rhombohedral Sb [R$\bar{3}$m, No. 166], input structure in space group R$\bar{3}$m; r²SCAN+SOC (remark: doubtful: it includes the strain energy of another functional's geometry); total energy with respect to the Pm$\bar{3}$m structure -37.33 meV per atom